According to r2SCAN+rVV10, a surface Mo atom (bonded to H, O and 10 Mo; 1.1 Å below the adsorbate-free surface's top heavy atom) beside intact adsorbed SiH3(NiPr2) on Mo(110)-(2×1) with 0.5 ML of O in threefold hollow sites (θ = 0.89 nm⁻²) (remark: at best metastable, as a reacted form is lower) has a bonded Mo–H distance of 1.93 Å, a bonded Mo–O distance of 2.09 Å, a minimum bond distance r_min(Mo–Mo) of 2.60 Å and a max. Mo-Mo bond distance of 3.21 Å.